Calculated properties

amorphous In2O3 (a-In2O3), In atom (bonded to 5 O; 3.38 Å from the defect) at an O vacancy (charge 0; the missing O was bonded to 3 In; nearest metals In at 1.9 Å, In at 2.0 Å, In at 2.3 Å, In at 2.5 Å and In at 3.4 Å) by LAK on r2SCAN geometries (remark: such values missed their lab check, which had only other elements; a learned potential made the glass; it may ionize in a larger cell; includes a lasting rearrangement of the glass) → ¹¹⁵In NMR quadrupolar coupling parameter C_Q -204 MHz
In-Zn-O in the amorphous phase (In:Zn at. ratio 2:1), In atom (bonded to 6 O; 3.64 Å from the defect) at an O vacancy (charge +2; the missing O was bonded to 3 In; nearest metals In at 1.9 Å, In at 2.2 Å, In at 2.5 Å, In at 3.0 Å and In at 3.2 Å) by DFT (r2SCAN) (remark: such values missed their lab check, which had only other elements; a learned potential made the glass) → ¹¹⁵In NMR quadrupolar coupling parameter C_Q 137 MHz, EFG tensor asymmetry 0.73